Calculated properties

PBEsol run on otherwise H-covered Si(111), band of the Si-H stretch of SiH bonded to three Si (one mode per cell) at the reacting site after the step SiH4(g) → SiH3* + H* (at two neighbouring top atoms (bare Si and bare Si)), 1.2 nm² cell (remark: the product may have lower forms) finished: average length of the stretching bonds = 1.509 Å
rev-vdW-DF2 run on hydroxylated α-cristobalite SiO₂(101) (single silanols, 4.9 OH/nm²), band of the Si-O stretch of OH bonded to Hf and Si (mixed with the motion of the slab's own bonds; one mode per cell) at the reacting site after the step Hf-O-H* + ZrCl4 → Hf-O-ZrCl3* + HCl (earlier: HfCl4 binds at O-H and loses Cl as HCl, then H2O replaces the grafted group's Cl with OH, releasing HCl (three times)), lateral cell size 1.6 nm² (remark: the product may have lower forms) finished: average length of the stretching bonds = 1.700 Å